Relaxed structures from a DFT study of the reaction N-H* + Hf(NEtMe)4 → N-Hf(NEtMe)3* + HNEtMe (first ligand exchange) on TiN(111), with a full layer of NH in the places of the next N

They can include metastable forms and reference structures, such as a clean host or a free molecule. Learned potentials proposed many of the starting structures, and made any amorphous part.

A slab (C12H44HfN52O12Ti48), relaxed in r2SCAN+rVV10 with the first 48 atoms held:
169
Lattice="10.3475 0 0 -5.1737 8.9612 0 0 0 30" pbc="T T F"
O 1.725 0 6
O 6.898 0 6
O -0.862 1.494 6
O 4.311 1.494 6
O 1.725 2.987 6
O 6.898 2.987 6
O -0.862 4.481 6
O 4.311 4.481 6
O -3.449 5.974 6
O 1.725 5.974 6
O -0.862 7.468 6
O 4.312 7.468 6
Ti 3.449 0 6.95
Ti 8.623 0 6.95
Ti 0.862 1.494 6.95
Ti 6.036 1.494 6.95
Ti -1.725 2.987 6.95
Ti 3.449 2.987 6.95
Ti 0.862 4.481 6.95
Ti 6.036 4.481 6.95
Ti -1.725 5.974 6.95
Ti 3.449 5.974 6.95
Ti -4.311 7.468 6.95
Ti 0.862 7.468 6.95
N 0 0 8.169
N 5.174 0 8.169
N 2.587 1.494 8.169
N 7.761 1.494 8.169
N 0 2.987 8.169
N 5.174 2.987 8.169
N -2.587 4.481 8.169
N 2.587 4.481 8.169
N 0 5.974 8.169
N 5.174 5.974 8.169
N -2.587 7.468 8.169
N 2.587 7.468 8.169
Ti 1.725 0 9.389
Ti 6.898 0 9.389
Ti -0.862 1.494 9.389
Ti 4.311 1.494 9.389
Ti 1.725 2.987 9.389
Ti 6.898 2.987 9.389
Ti -0.862 4.481 9.389
Ti 4.311 4.481 9.389
Ti -3.449 5.974 9.389
Ti 1.725 5.974 9.389
Ti -0.862 7.468 9.389
Ti 4.312 7.468 9.389
N 3.449 0 10.611
N 8.624 0 10.611
N 0.862 1.493 10.611
N 6.036 1.494 10.61
N -1.725 2.987 10.611
N 3.45 2.988 10.61
N 0.862 4.48 10.61
N 6.036 4.482 10.611
N -1.725 5.975 10.61
N 3.451 5.975 10.611
N -4.311 7.468 10.612
N 0.863 7.467 10.61
Ti 0.002 0.001 11.839
Ti 2.586 1.494 11.834
Ti 7.762 1.493 11.834
Ti -0.001 2.989 11.833
Ti 5.175 2.99 11.834
Ti -2.586 4.481 11.834
Ti 2.587 4.481 11.832
Ti 0 5.975 11.83
Ti 5.175 5.973 11.839
Ti -2.588 7.468 11.836
Ti 2.585 7.47 11.834
Ti 0.003 8.96 11.831
N 4.312 1.495 13.045
N -0.863 4.481 13.048
N 1.724 5.975 13.048
N -0.86 7.467 13.049
N 1.722 -0.001 13.056
N -0.862 1.492 13.053
N 1.723 2.985 13.05
N 6.898 2.99 13.051
N 4.314 4.48 13.054
N 6.897 5.974 13.057
N 4.313 7.468 13.053
N 1.725 8.959 13.053
Ti 3.449 0.003 14.273
Ti 0.863 1.494 14.296
Ti 6.035 1.491 14.273
Ti 3.453 2.994 14.283
Ti 8.622 2.986 14.278
Ti 0.86 4.481 14.275
Ti 6.039 4.486 14.301
Ti -1.722 5.972 14.277
Ti 3.455 5.974 14.279
Ti -4.31 7.47 14.301
Ti 0.862 7.467 14.291
Ti 3.446 8.959 14.29
N 5.169 0.003 15.35
N 2.596 1.497 15.348
N 2.581 4.482 15.341
N 10.344 -0.001 15.365
N 7.758 1.495 15.35
N 0 2.989 15.355
N 5.175 2.982 15.357
N -2.581 4.478 15.36
N 0 5.973 15.361
N 5.173 5.975 15.367
N -2.581 7.47 15.352
N 2.59 7.462 15.357
H 5.142 0.019 16.363
H 10.293 0.006 16.38
H 2.646 1.506 16.36
H 7.73 1.524 16.363
H 5.209 2.948 16.371
H -0.038 3.012 16.368
H -2.545 4.487 16.375
H 2.536 4.497 16.352
H -0.006 5.963 16.376
H 5.132 6.02 16.384
H 2.609 7.403 16.369
H -2.525 7.46 16.363
H 4.069 4.188 17.63
H 1.1 1.598 17.74
H 7.548 0.061 17.867
H 0.991 7.948 17.851
H 1.803 0.009 17.977
H 6.354 4.563 17.981
H 8.612 2.179 18.142
H -3.09 6.865 18.211
H 5.526 1.335 18.384
C 1.294 0.824 18.494
H 2.854 5.156 18.485
C 1.628 8.554 18.52
H -0.333 3.163 18.578
C 3.851 4.716 18.57
N 4.845 5.74 18.835
C 6.167 5.145 18.901
C -1.148 2.558 18.982
N 0.08 0.354 19.12
H -2.104 5.725 19.129
C -3.092 6.188 19.068
C 5.944 0.684 19.159
H 1.991 1.249 19.235
H 3.822 3.954 19.368
N 2.319 7.672 19.445
H -1.784 3.218 19.578
H 0.731 6.284 19.573
H 5.109 0.265 19.723
H 6.216 4.417 19.732
Hf 4.347 7.563 19.656
H 6.537 1.304 19.836
C -0.616 1.414 19.844
H -3.236 6.776 19.982
C 1.421 6.846 20.225
H 8.878 0.968 20.387
H 0.04 1.838 20.623
H 1.984 6.114 20.813
H 0.809 7.421 20.933
H 4.226 5.236 21.494
N 4.744 7.266 21.634
H 0.513 0.122 22.001
C 4.481 5.981 22.254
C 5.257 8.251 22.569
H 5.367 5.61 22.791
H 8.565 0.303 22.987
H 3.65 6.01 22.974
H -4.259 7.813 23.144
C 4.211 8.798 23.538
H 9.824 0.585 24.202
H 3.791 8.008 24.161

A slab (C12H44HfN52O12Ti48), relaxed in r2SCAN+rVV10 with the first 48 atoms held:
169
Lattice="10.3475 0 0 -5.1737 8.9612 0 0 0 30" pbc="T T F"
O 1.725 0 6
O 6.898 0 6
O -0.862 1.494 6
O 4.311 1.494 6
O 1.725 2.987 6
O 6.898 2.987 6
O -0.862 4.481 6
O 4.311 4.481 6
O -3.449 5.974 6
O 1.725 5.974 6
O -0.862 7.468 6
O 4.312 7.468 6
Ti 3.449 0 6.95
Ti 8.623 0 6.95
Ti 0.862 1.494 6.95
Ti 6.036 1.494 6.95
Ti -1.725 2.987 6.95
Ti 3.449 2.987 6.95
Ti 0.862 4.481 6.95
Ti 6.036 4.481 6.95
Ti -1.725 5.974 6.95
Ti 3.449 5.974 6.95
Ti -4.311 7.468 6.95
Ti 0.862 7.468 6.95
N 0 0 8.169
N 5.174 0 8.169
N 2.587 1.494 8.169
N 7.761 1.494 8.169
N 0 2.987 8.169
N 5.174 2.987 8.169
N -2.587 4.481 8.169
N 2.587 4.481 8.169
N 0 5.974 8.169
N 5.174 5.974 8.169
N -2.587 7.468 8.169
N 2.587 7.468 8.169
Ti 1.725 0 9.389
Ti 6.898 0 9.389
Ti -0.862 1.494 9.389
Ti 4.311 1.494 9.389
Ti 1.725 2.987 9.389
Ti 6.898 2.987 9.389
Ti -0.862 4.481 9.389
Ti 4.311 4.481 9.389
Ti -3.449 5.974 9.389
Ti 1.725 5.974 9.389
Ti -0.862 7.468 9.389
Ti 4.312 7.468 9.389
N 3.449 0 10.611
N 8.623 0 10.611
N 0.863 1.494 10.611
N 6.036 1.494 10.611
N -1.725 2.987 10.61
N 3.45 2.987 10.611
N 0.863 4.481 10.61
N 6.036 4.481 10.611
N -1.725 5.975 10.611
N 3.45 5.974 10.611
N -4.311 7.468 10.611
N 0.863 7.468 10.61
Ti 0.002 0.002 11.835
Ti 2.586 1.492 11.835
Ti 7.761 1.492 11.833
Ti 0 2.988 11.831
Ti 5.176 2.991 11.836
Ti -2.587 4.481 11.833
Ti 2.587 4.481 11.834
Ti -0.001 5.975 11.831
Ti 5.175 5.972 11.838
Ti -2.587 7.469 11.836
Ti 2.585 7.471 11.834
Ti 0.002 8.96 11.834
N 4.311 1.493 13.048
N -0.863 4.482 13.046
N 1.724 5.975 13.049
N 4.311 7.468 13.049
N 1.724 0.001 13.055
N -0.861 1.492 13.051
N 1.723 2.985 13.05
N 6.896 2.99 13.051
N 4.315 4.481 13.057
N 6.897 5.973 13.055
N -0.861 7.467 13.052
N 1.725 8.96 13.053
Ti 3.45 0.002 14.283
Ti 0.862 1.496 14.296
Ti 6.038 1.489 14.277
Ti 3.453 2.991 14.283
Ti 8.62 2.987 14.271
Ti 0.859 4.48 14.275
Ti 6.036 4.487 14.309
Ti -1.724 5.974 14.28
Ti 3.454 5.972 14.283
Ti -4.309 7.475 14.284
Ti 0.863 7.465 14.29
Ti 3.448 8.959 14.288
N 2.579 4.479 15.341
N 5.173 0.002 15.355
N 2.594 1.497 15.351
N 7.76 1.494 15.35
N -0.003 2.99 15.352
N 5.175 2.982 15.359
N -2.581 4.479 15.361
N 0 5.971 15.361
N 5.175 5.981 15.361
N -2.585 7.47 15.355
N 2.592 7.461 15.356
N 5.17 8.96 15.362
H 5.156 0.014 16.37
H 2.629 1.511 16.364
H 7.766 1.522 16.363
H 5.204 2.928 16.372
H -0.06 3.024 16.363
H -2.539 4.466 16.375
H 2.535 4.479 16.352
H -0.009 5.958 16.376
H 5.163 6.098 16.372
H -2.573 7.435 16.368
H 2.602 7.418 16.369
H 5.13 8.959 16.376
H 4.28 4.5 17.504
H 0.96 1.801 17.721
H 2.334 8.96 17.892
H 1.679 0.23 18
H 6.515 4.962 17.983
H 0.98 7.844 17.972
H 8.421 2.355 18.217
H 2.978 5.421 18.276
C 3.969 4.991 18.436
C 1.177 1.06 18.5
H -0.497 3.357 18.517
H -2.957 7.234 18.518
C 1.616 8.503 18.582
N 4.916 6.023 18.826
C 6.246 5.448 18.936
H 6.148 0.348 18.976
C -1.287 2.774 18.997
N -0.013 0.599 19.178
H 1.892 1.519 19.204
H 3.879 4.204 19.206
H 0.255 6.039 19.161
C -3.042 6.472 19.297
H -2.066 5.998 19.402
H -1.884 3.465 19.596
N 2.303 7.794 19.644
H 6.244 4.641 19.692
Hf 4.342 7.775 19.746
C -0.708 1.672 19.884
H 1.477 5.112 20.037
C 0.735 5.907 20.134
H -3.271 6.97 20.246
H 8.812 1.23 20.466
H -0.034 2.135 20.625
C 1.388 7.206 20.61
H -0.03 5.575 20.841
H 0.601 7.936 20.86
H 4.205 5.497 21.541
H 1.932 7.011 21.539
N 4.81 7.502 21.704
H 0.621 0.34 22.027
C 4.582 6.197 22.295
C 5.434 8.448 22.611
H 5.513 5.772 22.701
H 3.846 6.216 23.111
H -4.021 7.987 23.068
H 8.805 0.478 23.279
C 4.509 8.955 23.714
H -0.149 0.719 24.347
H 4.164 8.143 24.355

A slab (C12H44HfN52O12Ti48), relaxed in r2SCAN+rVV10 with the first 48 atoms held:
169
Lattice="10.3475 0 0 -5.1737 8.9612 0 0 0 30" pbc="T T F"
O 1.725 0 6
O 6.898 0 6
O -0.862 1.494 6
O 4.311 1.494 6
O 1.725 2.987 6
O 6.898 2.987 6
O -0.862 4.481 6
O 4.311 4.481 6
O -3.449 5.974 6
O 1.725 5.974 6
O -0.862 7.468 6
O 4.312 7.468 6
Ti 3.449 0 6.95
Ti 8.623 0 6.95
Ti 0.862 1.494 6.95
Ti 6.036 1.494 6.95
Ti -1.725 2.987 6.95
Ti 3.449 2.987 6.95
Ti 0.862 4.481 6.95
Ti 6.036 4.481 6.95
Ti -1.725 5.974 6.95
Ti 3.449 5.974 6.95
Ti -4.311 7.468 6.95
Ti 0.862 7.468 6.95
N 0 0 8.169
N 5.174 0 8.169
N 2.587 1.494 8.169
N 7.761 1.494 8.169
N 0 2.987 8.169
N 5.174 2.987 8.169
N -2.587 4.481 8.169
N 2.587 4.481 8.169
N 0 5.974 8.169
N 5.174 5.974 8.169
N -2.587 7.468 8.169
N 2.587 7.468 8.169
Ti 1.725 0 9.389
Ti 6.898 0 9.389
Ti -0.862 1.494 9.389
Ti 4.311 1.494 9.389
Ti 1.725 2.987 9.389
Ti 6.898 2.987 9.389
Ti -0.862 4.481 9.389
Ti 4.311 4.481 9.389
Ti -3.449 5.974 9.389
Ti 1.725 5.974 9.389
Ti -0.862 7.468 9.389
Ti 4.312 7.468 9.389
N 3.45 0.001 10.61
N 8.622 0 10.61
N 0.863 1.495 10.61
N 6.035 1.494 10.61
N -1.724 2.987 10.61
N 3.449 2.988 10.612
N 0.863 4.481 10.612
N 6.036 4.48 10.611
N -1.724 5.974 10.61
N 3.448 5.974 10.611
N -4.311 7.468 10.61
N 0.862 7.468 10.611
Ti 0.001 0.003 11.829
Ti 5.174 0.001 11.834
Ti 2.587 1.493 11.836
Ti 7.759 1.495 11.831
Ti 0 2.987 11.835
Ti 5.175 2.987 11.836
Ti -2.584 4.48 11.833
Ti 2.587 4.482 11.839
Ti 0.002 5.975 11.837
Ti 5.172 5.975 11.832
Ti -2.585 7.47 11.831
Ti 2.585 7.466 11.834
N 6.895 0.001 13.048
N -0.861 1.496 13.048
N -3.449 5.975 13.044
N 4.31 7.463 13.047
N 1.725 0.002 13.052
N 4.312 1.493 13.053
N 1.723 2.987 13.053
N 6.9 2.986 13.053
N -0.861 4.479 13.053
N 4.31 4.482 13.053
N 1.726 5.973 13.059
N -0.862 7.47 13.051
Ti 3.452 0.002 14.291
Ti 8.624 0.001 14.261
Ti 0.868 1.494 14.289
Ti 6.037 1.493 14.289
Ti 3.449 2.984 14.282
Ti 8.62 2.988 14.292
Ti 0.861 4.482 14.293
Ti 6.036 4.483 14.278
Ti -1.725 5.976 14.273
Ti 3.447 5.972 14.305
Ti -4.309 7.473 14.276
Ti 0.863 7.468 14.287
N -2.587 4.487 15.348
N 5.182 5.977 15.348
N 5.166 8.959 15.338
N 5.176 0 15.365
N 2.587 1.495 15.365
N 7.763 1.489 15.356
N -0.001 2.984 15.361
N 5.174 2.99 15.353
N 2.588 4.476 15.363
N -0.004 5.977 15.357
N -2.589 7.465 15.353
N 2.591 7.475 15.355
H 10.291 0.007 16.349
H 5.172 -0.001 16.381
H 7.767 1.422 16.368
H 2.618 1.492 16.383
H -0.003 2.962 16.375
H 5.182 3.021 16.366
H 2.576 4.375 16.373
H -2.588 4.527 16.361
H -0.036 6.001 16.371
H 5.223 6.012 16.359
H -2.588 7.443 16.368
H 2.593 7.525 16.368
H 2.004 5.951 17.639
H 7.523 2.989 17.798
H -3.962 8.725 17.819
H 0.202 4.314 17.944
H 4.353 5.106 17.943
H 0.698 1.43 17.959
H -1.624 8.32 18.123
H 5.26 2.105 18.173
H 4.216 6.851 18.204
H 6.488 4.322 18.337
C 1.13 0.599 18.531
C 6.941 3.374 18.639
C 2.42 5.724 18.634
C 3.927 5.873 18.596
N 2.465 0.964 18.985
C 0.588 4.216 18.971
N 2.029 4.388 19.033
C 5.871 2.364 19.051
C -1.834 8.772 19.106
H 6.378 1.426 19.347
H 0.288 3.227 19.341
H 1.984 6.468 19.325
H 4.359 8.928 19.275
H 4.301 0.096 19.544
H 7.632 3.574 19.461
H 0.061 4.958 19.592
H 4.369 5.752 19.588
C 0.176 0.219 19.664
H -2.26 7.984 19.745
Hf 2.967 2.76 19.845
N 4.99 2.81 20.119
H -4.627 8.319 20.224
H 0.066 1.051 20.366
H 6.342 3.946 21.311
C 5.697 3.059 21.361
H 6.341 2.206 21.631
N 2.23 2.722 21.734
H 1.124 4.479 21.709
H 2.977 0.767 21.926
H 4.983 3.215 22.171
C 1.473 3.742 22.438
C 2.43 1.513 22.511
H 1.473 1.056 22.806
H 0.574 3.292 22.89
H 3.127 4.979 23.08
H 3.01 1.688 23.427
C 2.27 4.466 23.521
H 1.648 5.21 24.026
H 2.641 3.776 24.28

A slab (C12H44HfN52O12Ti48), relaxed in r2SCAN+rVV10 with the first 48 atoms held:
169
Lattice="10.3475 0 0 -5.1737 8.9612 0 0 0 30" pbc="T T F"
O 1.725 0 6
O 6.898 0 6
O -0.862 1.494 6
O 4.312 1.494 6
O 1.725 2.987 6
O 6.898 2.987 6
O -0.862 4.481 6
O 4.312 4.481 6
O -3.449 5.974 6
O 1.725 5.974 6
O -0.862 7.468 6
O 4.312 7.468 6
Ti 3.449 0 6.95
Ti 8.623 0 6.95
Ti 0.862 1.494 6.95
Ti 6.036 1.494 6.95
Ti -1.725 2.987 6.95
Ti 3.449 2.987 6.95
Ti 0.862 4.481 6.95
Ti 6.036 4.481 6.95
Ti -1.725 5.974 6.95
Ti 3.449 5.974 6.95
Ti -4.312 7.468 6.95
Ti 0.862 7.468 6.95
N 0 0 8.17
N 5.174 0 8.17
N 2.587 1.494 8.17
N 7.761 1.494 8.17
N 0 2.987 8.17
N 5.174 2.987 8.17
N -2.587 4.481 8.17
N 2.587 4.481 8.17
N 0 5.974 8.17
N 5.174 5.974 8.17
N -2.587 7.468 8.17
N 2.587 7.468 8.17
Ti 1.725 0 9.389
Ti 6.898 0 9.389
Ti -0.862 1.494 9.389
Ti 4.312 1.494 9.389
Ti 1.725 2.987 9.389
Ti 6.898 2.987 9.389
Ti -0.862 4.481 9.389
Ti 4.312 4.481 9.389
Ti -3.449 5.974 9.389
Ti 1.725 5.974 9.389
Ti -0.862 7.468 9.389
Ti 4.312 7.468 9.389
N 3.449 0 10.611
N 8.624 0 10.61
N 0.863 1.495 10.612
N 6.036 1.494 10.611
N -1.724 2.988 10.61
N 3.449 2.988 10.612
N 0.863 4.481 10.612
N 6.036 4.481 10.611
N -1.724 5.975 10.611
N 3.45 5.974 10.611
N -4.311 7.468 10.61
N 0.862 7.467 10.61
Ti 2.588 1.496 11.837
Ti 7.762 1.495 11.83
Ti 0.001 2.99 11.836
Ti 5.174 2.989 11.833
Ti -2.587 4.48 11.833
Ti 2.586 4.479 11.837
Ti -0.001 5.977 11.837
Ti 5.175 5.976 11.834
Ti -2.586 7.468 11.836
Ti 2.588 7.47 11.833
Ti 0 8.96 11.834
Ti 5.174 8.959 11.833
N 6.899 0 13.049
N -0.863 1.494 13.048
N 6.9 2.988 13.049
N 4.31 1.495 13.052
N 1.727 2.989 13.057
N -0.861 4.481 13.053
N 4.311 4.478 13.052
N -3.45 5.974 13.052
N 1.723 5.974 13.051
N -0.862 7.467 13.054
N 4.312 7.469 13.051
N -3.449 8.959 13.051
Ti 8.622 0.003 14.285
Ti 0.866 1.497 14.276
Ti 6.038 1.495 14.273
Ti -1.726 2.989 14.283
Ti 3.45 2.99 14.304
Ti 0.865 4.479 14.293
Ti 6.037 4.484 14.283
Ti -1.725 5.972 14.283
Ti 3.451 5.978 14.273
Ti 0.861 7.465 14.287
Ti 6.034 7.47 14.291
Ti -1.722 8.956 14.286
N 0.001 0.007 15.348
N 5.176 0.002 15.349
N 2.589 1.488 15.356
N 7.76 1.493 15.357
N -0.001 2.984 15.355
N 5.179 2.987 15.352
N -2.587 4.48 15.359
N 2.59 4.487 15.36
N 0.002 5.973 15.362
N 5.172 5.973 15.356
N -2.589 7.468 15.36
N 2.587 7.467 15.351
H 0.001 0.048 16.359
H 5.216 0.042 16.361
H 2.591 1.433 16.369
H 7.756 1.508 16.372
H -0.019 2.958 16.369
H 5.208 2.985 16.364
H 7.757 4.478 16.374
H 2.589 4.575 16.372
H 5.128 5.939 16.369
H -0.024 5.964 16.376
H -2.618 7.432 16.374
H 2.584 7.458 16.365
H 2.066 2.981 17.59
H 5.567 7.488 17.745
H 3.875 7.911 17.922
H -1.134 8.144 17.858
H 1.073 7.104 17.987
H 4.353 3.935 18.121
H 0.023 4.326 18.096
H 4.301 2.165 18.244
H 1.237 8.835 18.244
C 4.786 7.694 18.494
H 0.152 0.832 18.615
C 2.41 3.134 18.626
C 3.925 3.095 18.676
C 0.847 7.908 18.705
H 6.367 5.484 18.839
C -0.672 8.025 18.842
C 0.417 4.351 19.126
H 2.005 2.285 19.205
N 1.869 4.371 19.153
N 4.571 6.507 19.308
H -1.093 7.131 19.308
C 5.165 8.944 19.287
H -0.956 8.887 19.449
H 0.003 5.239 19.614
H 4.283 3.153 19.71
H 0.018 3.47 19.654
C 5.816 5.882 19.707
N 1.557 7.637 19.945
H -4.263 8.797 19.859
H 9.537 0.247 19.982
Hf 2.743 5.98 20.068
H 6.49 6.579 20.227
H 5.629 5.048 20.389
H 6.839 0.706 20.526
C 1.397 8.68 20.936
H 0.37 8.754 21.318
H 2.218 2.978 21.477
H 2.045 8.49 21.795
H 0.862 3.952 22.048
N 3.109 5.544 22.023
H 4.264 7.313 21.97
C 1.793 3.469 22.355
C 3.963 6.527 22.673
C 2.757 4.481 22.943
H 1.551 2.703 23.093
H 4.886 6.071 23.059
H 3.671 3.965 23.283
H 3.455 7.013 23.52
H 2.31 4.919 23.85

A slab (C9H35HfN51O12Ti48), relaxed in r2SCAN+rVV10 with the first 48 atoms held:
156
Lattice="10.3475 0 0 -5.1737 8.9612 0 0 0 30" pbc="T T F"
O 1.725 0 6
O 6.898 0 6
O -0.862 1.494 6
O 4.311 1.494 6
O 1.725 2.987 6
O 6.898 2.987 6
O -0.862 4.481 6
O 4.311 4.481 6
O -3.449 5.974 6
O 1.725 5.974 6
O -0.862 7.468 6
O 4.312 7.468 6
Ti 3.449 0 6.95
Ti 8.623 0 6.95
Ti 0.862 1.494 6.95
Ti 6.036 1.494 6.95
Ti -1.725 2.987 6.95
Ti 3.449 2.987 6.95
Ti 0.862 4.481 6.95
Ti 6.036 4.481 6.95
Ti -1.725 5.974 6.95
Ti 3.449 5.974 6.95
Ti -4.311 7.468 6.95
Ti 0.862 7.468 6.95
N 0 0 8.169
N 5.174 0 8.169
N 2.587 1.494 8.169
N 7.761 1.494 8.169
N 0 2.987 8.169
N 5.174 2.987 8.169
N -2.587 4.481 8.169
N 2.587 4.481 8.169
N 0 5.974 8.169
N 5.174 5.974 8.169
N -2.587 7.468 8.169
N 2.587 7.468 8.169
Ti 1.725 0 9.389
Ti 6.898 0 9.389
Ti -0.862 1.494 9.389
Ti 4.311 1.494 9.389
Ti 1.725 2.987 9.389
Ti 6.898 2.987 9.389
Ti -0.862 4.481 9.389
Ti 4.311 4.481 9.389
Ti -3.449 5.974 9.389
Ti 1.725 5.974 9.389
Ti -0.862 7.468 9.389
Ti 4.312 7.468 9.389
N 3.451 0 10.609
N 8.626 0.001 10.611
N 0.866 1.496 10.607
N 6.039 1.492 10.608
N -1.723 2.985 10.612
N 3.45 2.992 10.614
N 0.863 4.482 10.612
N 6.033 4.481 10.613
N -1.727 5.97 10.607
N 3.447 5.976 10.612
N 0.86 7.465 10.611
N 6.033 7.468 10.611
Ti 0.014 0.011 11.833
Ti 5.177 0.009 11.83
Ti 2.588 1.493 11.83
Ti 7.751 1.495 11.839
Ti 0.009 2.986 11.83
Ti 5.182 2.977 11.83
Ti 2.591 4.488 11.837
Ti 7.76 4.477 11.838
Ti -0.015 5.965 11.833
Ti 5.162 5.974 11.832
Ti -2.586 7.465 11.818
Ti 2.585 7.474 11.838
N 1.734 0 13.05
N 4.32 1.5 13.047
N 9.484 1.484 13.046
N -3.446 5.974 13.045
N -0.856 7.465 13.037
N 4.311 7.461 13.049
N 6.892 0.01 13.056
N 1.719 2.987 13.054
N 6.891 2.983 13.056
N -0.865 4.471 13.057
N 4.302 4.495 13.055
N 1.728 5.972 13.054
Ti -1.716 2.989 14.245
Ti -1.727 8.957 14.237
Ti 0.864 1.485 14.305
Ti 6.036 1.502 14.298
Ti 3.441 2.988 14.27
Ti 0.844 4.49 14.307
Ti 6.035 4.469 14.283
Ti -1.716 5.974 14.299
Ti -4.303 7.472 14.278
Ti 0.88 7.46 14.265
Ti 3.463 8.934 14.271
Ti 3.417 6.027 14.379
N 5.159 2.987 15.336
N 7.757 4.47 15.346
N -0.015 5.973 15.34
N 5.186 5.968 15.338
N -2.574 7.469 15.347
N -5.157 8.958 15.34
N 2.606 1.488 15.353
N -0.01 2.971 15.361
N 2.581 4.478 15.367
N 2.573 7.494 15.359
N 0.059 8.952 15.437
N 7.749 1.412 15.476
H 4.646 0.054 16.27
H 8.105 1.938 16.277
H 5.07 2.941 16.343
H 5.263 5.958 16.347
H 0.121 6.279 16.319
H 4.974 8.903 16.338
H 2.563 1.474 16.368
H 0.017 2.995 16.376
H 2.565 4.441 16.382
H -2.512 4.563 16.354
H -2.611 7.504 16.361
Hf 1.886 8.721 17.046
H 6.766 3.103 17.203
H -0.125 4.662 17.642
H 3.858 6.451 17.589
H 0.654 1.325 17.75
H 5.406 7.203 17.979
N 0.599 7.297 17.976
H -1.509 6.961 18.092
N 3.687 8.471 18.105
H -1.004 8.661 18.134
C 6.553 2.811 18.232
H 4.391 3.12 18.2
H 2.06 5.84 18.227
C 4.334 7.184 18.241
N 6.508 1.368 18.305
C -0.726 7.65 18.45
H 5.341 4.597 18.463
C 0.564 0.846 18.729
C 5.28 3.53 18.694
C 0.184 4.903 18.663
C 1.107 6.125 18.679
H -3.946 8.939 18.742
H 7.389 3.199 18.849
C 9.455 0.474 19.025
H 8.856 1.387 19.002
H 0.705 4.037 19.079
H -0.716 5.061 19.26
H 4.27 6.807 19.276
H 0.93 1.545 19.486
H -0.782 7.645 19.55
C 6.319 0.959 19.695
H 1.328 6.372 19.735
H 5.128 3.434 19.769
H 1.367 8.858 19.825
H 9.404 0.084 20.057
H 5.295 1.128 20.054
H 6.992 1.519 20.363

A slab (C9H35HfN51O12Ti48), relaxed in r2SCAN+rVV10 with the first 48 atoms held:
156
Lattice="10.3475 0 0 -5.1737 8.9612 0 0 0 30" pbc="T T F"
O 1.725 0 6
O 6.898 0 6
O -0.862 1.494 6
O 4.311 1.494 6
O 1.725 2.987 6
O 6.898 2.987 6
O -0.862 4.481 6
O 4.311 4.481 6
O -3.449 5.974 6
O 1.725 5.974 6
O -0.862 7.468 6
O 4.312 7.468 6
Ti 3.449 0 6.95
Ti 8.623 0 6.95
Ti 0.862 1.494 6.95
Ti 6.036 1.494 6.95
Ti -1.725 2.987 6.95
Ti 3.449 2.987 6.95
Ti 0.862 4.481 6.95
Ti 6.036 4.481 6.95
Ti -1.725 5.974 6.95
Ti 3.449 5.974 6.95
Ti -4.311 7.468 6.95
Ti 0.862 7.468 6.95
N 0 0 8.169
N 5.174 0 8.169
N 2.587 1.494 8.169
N 7.761 1.494 8.169
N 0 2.987 8.169
N 5.174 2.987 8.169
N -2.587 4.481 8.169
N 2.587 4.481 8.169
N 0 5.974 8.169
N 5.174 5.974 8.169
N -2.587 7.468 8.169
N 2.587 7.468 8.169
Ti 1.725 0 9.389
Ti 6.898 0 9.389
Ti -0.862 1.494 9.389
Ti 4.311 1.494 9.389
Ti 1.725 2.987 9.389
Ti 6.898 2.987 9.389
Ti -0.862 4.481 9.389
Ti 4.311 4.481 9.389
Ti -3.449 5.974 9.389
Ti 1.725 5.974 9.389
Ti -0.862 7.468 9.389
Ti 4.312 7.468 9.389
N 3.451 0 10.609
N 8.626 0.001 10.612
N 0.866 1.495 10.607
N 6.04 1.491 10.608
N -1.724 2.985 10.611
N 3.45 2.991 10.613
N 0.863 4.482 10.612
N 6.032 4.482 10.613
N -1.727 5.971 10.607
N 3.447 5.977 10.612
N 0.861 7.466 10.612
N 6.033 7.469 10.612
Ti 0.014 0.011 11.835
Ti 5.177 0.008 11.832
Ti 2.586 1.493 11.83
Ti 7.752 1.495 11.84
Ti 0.008 2.986 11.827
Ti 5.182 2.977 11.828
Ti 2.591 4.488 11.834
Ti 7.76 4.477 11.836
Ti -0.015 5.967 11.833
Ti 5.163 5.975 11.834
Ti -2.586 7.465 11.82
Ti 2.585 7.473 11.841
N 4.32 1.498 13.046
N 9.485 1.485 13.047
N -3.446 5.974 13.046
N -0.855 7.465 13.039
N 1.734 0.001 13.052
N 6.893 0.009 13.058
N 1.718 2.986 13.051
N 6.891 2.984 13.055
N -0.866 4.472 13.053
N 4.303 4.495 13.053
N 1.728 5.973 13.054
N 4.311 7.461 13.051
Ti -1.716 2.989 14.243
Ti -1.728 8.956 14.241
Ti 0.863 1.489 14.31
Ti 6.037 1.501 14.297
Ti 3.443 2.986 14.263
Ti 0.847 4.489 14.295
Ti 6.036 4.468 14.282
Ti -1.718 5.974 14.296
Ti -4.305 7.474 14.283
Ti 0.879 7.46 14.273
Ti 3.461 8.934 14.272
Ti 3.417 6.028 14.383
N 0.017 -0.001 15.342
N 5.158 2.986 15.332
N 7.757 4.469 15.345
N -0.017 5.965 15.338
N 5.186 5.966 15.34
N -2.575 7.468 15.349
N 2.607 1.49 15.353
N -0.01 2.976 15.362
N 2.583 4.473 15.357
N 2.575 7.495 15.363
N 0.056 8.953 15.439
N 7.748 1.414 15.475
H 4.66 0.084 16.281
H 8.114 1.938 16.273
H 5.063 2.934 16.338
H 5.262 5.954 16.349
H 0.125 6.238 16.318
H 4.972 8.93 16.34
H 2.565 1.482 16.368
H 0.006 3.062 16.374
H 2.563 4.411 16.369
H -2.512 4.559 16.353
H -2.6 7.491 16.364
Hf 1.889 8.725 17.057
H 6.75 3.089 17.2
H 0.577 1.438 17.72
H 3.946 6.505 17.659
H 2.119 5.752 17.859
H 5.475 7.356 17.891
H -1.354 6.668 18.041
N 0.686 7.25 17.979
H -1.059 8.422 18.12
N 3.699 8.534 18.113
C 6.51 2.803 18.224
H 4.354 3.166 18.165
H 0.508 5.164 18.23
C 4.43 7.291 18.24
N 6.435 1.36 18.301
H 5.34 4.619 18.427
C 1.224 5.982 18.446
C -0.673 7.446 18.435
C 0.502 1.019 18.728
C 5.249 3.556 18.665
H 1.218 0.196 18.802
H 7.343 3.175 18.857
C 9.415 0.573 19.026
H 8.767 1.45 18.999
H 4.473 6.955 19.29
H 0.81 1.787 19.442
H -0.769 7.423 19.53
C 6.196 0.967 19.689
H 5.082 3.474 19.74
H 1.199 8.862 19.828
C 1.587 5.941 19.929
H 5.169 1.178 20.019
H 9.385 0.187 20.061
H 2.03 4.975 20.187
H 2.312 6.724 20.16
H 6.871 1.508 20.372
H 0.713 6.086 20.565
